DFT results

SrNi7Al8 (space group R3m), temperature: 1000, phases: crystal
functional: r2SCAN
volume of the crystal at 1000 K from ab initio molecular dynamics: 15.02 A^3/atom

BaZr4N6 (space group C2/c), temperature: 1000, phases: crystal
functional: r2SCAN
volume of the crystal at 1000 K from ab initio molecular dynamics: 16.03 A^3/atom

Ca4Sn3Te7 (space group R-3m), temperature: 1000, phases: crystal
functional: r²SCAN+rVV10
volume of the crystal at 1000 K from ab initio molecular dynamics: 34.29 A^3/atom